Calculated properties

With r2SCAN+rVV10, we obtain for KNaGa$_{2}$Ti$_{4}$O$_{12}$ (P$\bar{1}$, #2) a ρ of 3.86 g/cm³ and an energy of cohesion of 5.96 eV atom⁻¹. With r²SCAN, we obtain for HfZrN$_{2}$ (I4$_{1}$/amd, #141) a ρ of 10.45 g/cm³, an energy relative to competing phases of 57 meV/atom, an energy of cohesion of 7.32 eV atom⁻¹ and a DOS at the Fermi level of 0.31 per eV per atom.